Simulation summary

- Al$_3$Au$_4$Ca$_2$Sn [P-4m2, #115]: r²SCAN resistivity–mean free path product along the worst axis 31.5 ×10⁻¹⁶ Ω m²
- langasite-type Ga$_3$NbO$_{14}$Si$_2$Sr$_3$: r²SCAN shifted to the HSE06 gap static refractive index n(0) 1.79, electronic part of the relative permittivity (ε$_{el}$) 3.20, RI at 589 nm 1.81, Δn(λ → ∞) 0.046, birefringence at 589 nm 0.052, ν$_d$ 43
- CaCl$_8$Ge$_3$ [Cm, #8]: r²SCAN+rVV10 ΔH$_f$ -1.32 eV/atom
- CrTe2 [Cmce]: r²SCAN+rVV10 Cr-projected spin moment magnitude from a calculation with spin-orbit coupling 2.97 μB, Te-projected spin moment magnitude from a calculation with spin-orbit coupling 0.20 μB, total spin magnetic moment with spin-orbit coupling 2.54 μB per formula unit
- C$_{12}$H$_{12}$N$_{10}$O$_{10}$S$_2$Zn [P-1, #2]: r²SCAN+rVV10 shifted to the HSE06 gap static refractive index n(0) 1.69, electronic part of the relative permittivity (ε$_{el}$) 2.85, RI at 589 nm 1.71, Δn(λ → ∞) 0.179, birefringence at 589 nm 0.192, ν$_d$ 38
- Sn3P4 [C2/m]: r²SCAN mean Bader effective charge Q$_B$ of Sn 0.94 e, mean Bader effective charge Q$_B$ of P -0.70 e
- Ba$_3$C$_5$Ce$_2$F$_2$O$_{15}$ [C2/m, #12]: r²SCAN+U mean Bader effective charge Q$_B$ of Ba 1.70 e, mean Bader effective charge Q$_B$ of Ce 2.29 e, mean Bader effective charge Q$_B$ of C 2.35 e, mean Bader effective charge Q$_B$ of O -1.32 e, mean Bader effective charge Q$_B$ of F -0.83 e
- ZnCr3O(PO4)3 [P21/m]: HSE maximum magnitude of the atomic-sphere moment μ(Cr) 2.46 μB